Calculations on an In atom (neighbours O at 2.11, 2.13, 2.13, 2.16 and 2.21 Å; nearest metal Zn at 3.02 Å; 6.9 Å from the defect) at an O vacancy holding one H (charge 0; as H on metal; the missing O was bonded to 2 Ga and 1 Zn; nearest metals Ga at 1.8 Å, Ga at 1.8 Å, In at 3.0 Å, Zn at 3.1 Å and Zn at 4.0 Å) in amorphous InGaZnO4 of low density (5.24 g/cm³) with HSE06 on r2SCAN geometries (remark: not checked against measurements; a learned potential made the glass; this method's Ga and In couplings were 30 to 70% too small in two measured radicals; the isotropic part lacks core polarization; this form is never the stable one in HSE06) yield an isotropic hyperfine interaction with the indium-115 nucleus of 32.7 MHz, a ¹¹⁵In A-tensor principal value (smallest by absolute value) of 32.0 MHz, a ¹¹⁵In HFCC (intermediate-magnitude principal component) of 32.1 MHz and a strongest principal hyperfine coupling to the indium-115 nucleus of 34.1 MHz.